| compound | space group | functional | theoretical energy band gap [eV] |
|---|---|---|---|
| Mg7Sr6 | No. 166 | DFT (r2SCAN) | 0.00 |